Simulation summary

Crystal, System, Theory, Lowest Hirshfeld spin population on one N atom that bears no H, Highest Hirshfeld spin population on one N atom that bears no H, Hirshfeld spin population on the C atom that bears no H, Hirshfeld spin population on the NH group
gaseous Hguan⁺, "doublet, cation of: N,N'-diisopropyl-N'',N''-dimethylguanidine", ωB97X-D3(BJ), 0.02, 0.73, 0.05, 0.02